{"compound": "InGaZnO4 (amorphous, quench rate = 270 K/ps)", "system": "O atom (bonded to 3 In and 1 Zn at 2.06 to 2.30 Å) (the higher in coupling of 2 such), non-defective cell, melt-quench realization 4", "method": "LAK on r2SCAN geometries", "remark": "such values missed their lab check; a learned potential made the glass", "¹⁷O C_Q [MHz]": 1.79}